DFT-LDA predicts that Ho3Er3Ta4B20 (space group P6/mmm) has a V/N of 10.1 A^3/atom. r²SCAN predicts that the (100) surface plane of Cs2SrCaI6 (space group P2_1/c) has a surface formation energy of 0.19 J/m². r²SCAN predicts that the (001) surface plane of Mg2OSe (space group Pmmn) has an ionization potential (IP) of 5.46 eV. r2SCAN+rVV10 gives the (210) surface plane of antiperovskite Sr3SnO an electron work function of 2.77 eV. RPBE predicts that the (11-20) surface plane of Mn2Fe7Si3 (space group P-3m1) has a RPBE adsorption energy of N of -1.08 eV. r²SCAN gives Cs4NaSnWO3F9 (space group R3m) a V/N of 18.4 A^3/atom. r²SCAN gives the (11-21) surface plane of Sm3NiAl3Si2 (space group P-62m) (no spin) a surface formation energy of 1.27 J/m². r2SCAN+rVV10 gives the (010) surface of W3TeSe5 (space group Cm) a surface formation energy of 1.50 J/m². HSEsol gives Cs20As4PoS15F8 (space group Cm) a V/N of 35.7 A^3/atom. r2SCAN+rVV10 predicts that Ti2WO7 (space group P2_1/m) has a magnetization M of 0.00 μ_B/atom. r²SCAN predicts that Ce4FeCo3Si4 (space group P-42m) has a shear modulus μ of 44 GPa and a Young's modulus (Y) of 110 GPa. r2SCAN+rVV10 predicts that KNaSr3Ir8Si8 (space group I4mm) has a Wulff-averaged surface energy of 0.57 J/m², a Wulff area fraction of the main facet family of 77 %, an equilibrium morphology flatness of 6.54, an elongation of the equilibrium morphology of 1, a Wulff shape sphericity Ψ of 0.55 and a formation energy of a 5 nm nanoparticle of -0.662 eV per atom. r²SCAN predicts that Ni6PtSb (space group Fm-3m) has a magnetization M of 0.46 μ_B/atom. r2SCAN+rVV10 gives KGe3As3 (space group C2/m) a shear modulus μ of 12 GPa and a Young's modulus (Y) of 30 GPa. r²SCAN gives AgNb2Se4 (space group Cmcm) a D_calc of 6.29 g/cc, a decomposition energy ΔEd (compound minus competing phases) of 19 meV atom⁻¹ and a cohesion energy of 4.54 eV per atom. r²SCAN gives Mg14ZnSn (space group P-6m2) a V/N of 21.9 A^3/atom.